DFT results

| crystal | symmetry | functional | density of states within about 0.4 eV of the Fermi level [states/eV per atom] |
|---|---|---|---|
| HfZrW₃Ti₃Si₈ | Pmm2 | GGA-PBE | 0.546 |